Crystal  Space group  System  Method  Remark  Result
GeSi11  Pmm2  -  r²SCAN  -  cell parameter a 3.860 Å; b 11.59 Å; c lattice constant 5.451 Å; crystallographic density D_x 2.600 g/cm³; average nearest-neighbour interatomic distance 2.357 Å
Nb5Pd  Cmmm  +2% biaxial strain in the (010) plane, other dimensions held  r²SCAN  -  average nearest-neighbour interatomic distance 2.808 Å; shortest center-to-vertex distance in the Nb coordination polyhedron 2.784 Å; longest Nb–X distance (X = first-shell neighbor) 3.387 Å
HfSSe  P3m1  -4.5% biaxial strain in the (0001) plane, other dimensions held  PET-MAD-S 1.6+D3(BJ) (machine-learned potential)  -  E_strained − E_unstrained 49.15 meV per atom; avg. in-plane stress (+ = tension) -8.009 GPa
CdPb2SeS2  C2/c  -  r²SCAN  -  average distance between S and its 6 nearest neighbours 2.928 Å; average distance between Se and its 6 nearest neighbours 2.989 Å
ScHfRuPt  F-43m  -  HSE  -  atomic volume 17.2 Å³ per atom
ThCs2Cl4IBr  Cm  -  MS0  -  ΔH_f -2.16 eV per atom
ScMgNO  P4/mmm  at 6 GPa  r²SCAN  -  cell parameter a 3.084 Å; c lattice constant 4.328 Å; crystallographic density D_x 4.004 g/cm³; average nearest-neighbour interatomic distance 2.164 Å; shortest center-to-vertex distance in the Mg coordination polyhedron 2.164 Å; longest Mg–X distance (X = first-shell neighbor) 2.181 Å
HgLaSi  P63/mmc  -  WC  -  density of states within about 0.2 eV of the Fermi energy 0.671 states/eV per atom
Be5CdTe6  P31m  -  LDA  -  hole conductivity effective mass (directional harmonic mean) 0.322 m0
Sn3CdPb2S6  C2/m  -  LDA  doubtful: the gap is so narrow that the bands may be inverted  CBM effective mass 0.15 m0
Pd2Nb  Immm  -2% biaxial strain in the (100) plane  GGA-PBEsol  -  atomic volume 15.0 Å³ per atom
SiC2N4  Pn-3m  -  HSE  without LO-TO splitting  top zone-centre optical mode 2485 cm-1
LuBiO3  R-3  at 2 GPa  TASK  -  calculated bandgap 3.78 eV
Be3Hg5S6Se2  P3m1  -  r²SCAN  -  atomic volume 22.1 Å³ per atom
Zr3PbO8  C222  -  AM05  doubtful: it includes the strain energy of another functional's geometry  ΔH_f -2.72 eV per atom
Ir2Rh  I4/mmm  -  HSEsol  -  density of states within about 0.2 eV of the Fermi energy 0.718 states/eV per atom; Fermi-surface average of v_F 7.828 10⁵ m/s